Calculated properties

rhombohedral HgNa4P2 [#166] by r2SCAN+rVV10 -> hydrostatic pressure coefficient of the energy gap -64.9 meV/GPa, theoretical band gap volume deformation potential 1.74 eV, theoretical dE_g^dir/d ln V -2.38 eV, modulus of hydrostatic compression 26.8 GPa
orthorhombic TeTi5 [#65] by DFT-r2SCAN -> magnetic moment 0.00 Bohr magnetons per atom
TaNb3Mo [P-1] by DFT-r2SCAN -> Ta–Mo nearest-neighbor distance 2.77 Å, Nb–Mo nearest-neighbor distance 2.78 Å
LaMnCoSi2 [I-4m2] by DFT-r2SCAN -> Co–Si nearest-neighbor distance 2.41 Å, Mn–Si nearest-neighbor distance 2.41 Å, La–Si nearest-neighbor distance 3.17 Å
tetragonal Ni4TaTi [#123] by DFT-r2SCAN -> electronic DOS at the Fermi energy 0.41 per eV per atom
TaNbNiPt [P4mm] by DFT-r2SCAN -> ε′(633 nm) 7.2, ε″(633 nm) 27
orthorhombic AlCaGa2Pt [#44] by DFT-r2SCAN -> modulus of the aluminum nuclear quadrupole coupling e²Qq/h 7.15 MHz, position of the highest-frequency peak in the aluminum NQR spectrum 2.14 MHz
hexagonal PPdY [#194] by DFT-r2SCAN -> Y-4d N(E_F) per eV per Y atom 0.65, Pd-4d N(E_F) per eV per Pd atom 0.078, P-3p N(E_F) per eV per P atom 0.10
monoclinic C5H5Cl2CuNO [#14] by r2SCAN+rVV10 -> Néel point 12 K, magnetic transition temperature from mean-field theory (MFT) 154 K, Weiss temperature -146 K, magnon bandwidth 39 meV, speed of the fastest magnons 16 km/s, lowest spin-wave speed c_min 6.9 km/s
monoclinic C9H5CrNO4 [#14] by r2SCAN+rVV10 -> avg. Bader charge (N) -1.33 e, avg. Bader charge (H) 0.10 e, avg. Bader charge (Cr) 1.40 e, avg. Bader charge (C) 0.48 e, avg. Bader charge (O) -1.21 e
monoclinic BeHP [#12] by r2SCAN+rVV10 shifted to the HSE06 gap -> n (E ∥ c, λ = 589 nm) 2.45, RI at 589 nm (along a) 2.79, refractive index n along [010] at λ = 589 nm 2.82
monoclinic Ag5Al2 [#15] by DFT-r2SCAN -> atomic volume 16.6 A^3/atom
monoclinic C10H18N2S2 [#15] by r2SCAN+rVV10 -> energy above the ground-state hull 125 meV per atom, E_coh per atom 4.32 eV atom⁻¹, mass density 1.30 g/cc
monoclinic Au3Ca2Ge2 [#12] by DFT-r2SCAN -> average Bader volume of Ca 13.7 Å³, average Bader volume of Au 24.8 Å³, average Bader volume of Ge 21.7 Å³
orthorhombic CuPd5Pt2 [#71] by DFT-r2SCAN -> interband ε_2 at 3 eV 9.2, interband ε_2 at 5 eV 4.6
tetragonal ScZn2Zr [#123] by DFT-r2SCAN -> electronic DOS at the Fermi energy 0.61 per eV per atom
orthorhombic Cu3SiY2 [#69] by DFT-r2SCAN -> free-carrier plasma frequency 3.61 eV, rms band velocity at the Fermi level 3.79 ×10⁵ m/s, figure of merit ρ_0λ 16.3 ×10⁻¹⁶ Ω m², smallest intraband plasma frequency 3.10 eV, highest plasma frequency ω_p in any direction 3.95 eV, product of resistivity and electron mean free path along the most favourable axis 14.6 ×10⁻¹⁶ Ω m²
orthorhombic CoF4Na2 [#55] by r2SCAN+U -> enthalpy of formation -2.73 eV atom⁻¹
CsZnAuS2 [Cmme] by r2SCAN with spin–orbit coupling -> r2SCAN band gap with spin-orbit coupling 2.01 eV
triclinic C6H6LaNO8S [#2] by DFT-HSE06 -> theoretical energy band gap 4.11 eV
Ba2ZnIrO6 [Fm-3m] by r2SCAN shifted to the HSE06 gap -> n_∞ 2.51, ε_inf 6.32, RI at 589 nm 3.08, photon energy at which the direct absorption coefficient reaches 1 μm⁻¹ 2.19 eV, theoretical absorption edge offset above E_g 0.39 eV, photon energy at which the direct absorption coefficient reaches 10 μm⁻¹ 2.28 eV
Cs2OsO2Br4 [I4/mmm] by r2SCAN with spin–orbit coupling -> r2SCAN band gap with spin-orbit coupling 1.83 eV
tetragonal Cu3F10Tl4 [#139] by DFT-r2SCAN -> theoretical energy band gap 0.00 eV
monoclinic K3NdS6Tb2 [#12] by DFT-HSE06 (remark: 4f levels left out) -> theoretical energy band gap 3.17 eV
rhombohedral Au3Ba8Cu [#166] by r2SCAN+rVV10 -> ρλ along the worst axis 45.6 ×10⁻¹⁶ Ω m², spin polarisation of the current -14 %
monoclinic Nb2PdS6 [#12] by r2SCAN+rVV10 -> Nb-site V_zz -5.57 ×10²¹ V/m², asymmetry parameter of the electric field gradient at Nb 0.79, modulus of the niobium nuclear quadrupole coupling e²Qq/h 43.1 MHz, position of the highest-frequency peak in the niobium NQR spectrum 6.80 MHz
monoclinic Ge4Ni2Sr3 [#12] by DFT-r2SCAN -> average Bader volume of Sr 19.7 Å³, average Bader volume of Ni 20.8 Å³, average Bader volume of Ge 27.0 Å³
monoclinic La2SiZn2 [#12] by DFT-r2SCAN -> ratio of absorption cross-section to particle volume for a small sphere suspended in water at wavelengths of 400 to 700 nm 18 μm²/μm³, ratio of absorption cross-section to particle volume for a small sphere suspended in water at wavelengths of 700 to 1350 nm 6.6 μm²/μm³
monoclinic Na2NpO6Sr3 [#12] by r2SCAN+U -> enthalpy of formation -2.84 eV atom⁻¹
tetragonal Cl7Fr3Ge2 [#139] by r2SCAN+rVV10 shifted to the HSE06 gap -> theoretical absorption edge offset above E_g 0.00 eV, photon energy at which the direct absorption coefficient reaches 10 μm⁻¹ 2.71 eV, α_direct at λ = 589 nm 6.5 per μm, ideal solar cell efficiency for a 0.5 μm thick absorber with direct absorption only 25.3 %
orthorhombic CuO4P [#62] by DFT-r2SCAN -> electron DOS effective mass 1.2 mₑ, N_c at 300 K 3.3e+19 cm⁻³, energy distance from the lowest conduction band to the next 0.18 eV, effective mass (holes) 2.5 mₑ, m_dh* 6.6 mₑ, VB effective density of states at 300 K 4.3e+20 cm⁻³
orthorhombic ordered TiI1.5Cl0.5 [#31] by r2SCAN+U+rVV10 -> avg. Bader charge (Ti) 1.41 e, avg. Bader charge (I) -0.67 e, avg. Bader charge (Cl) -0.80 e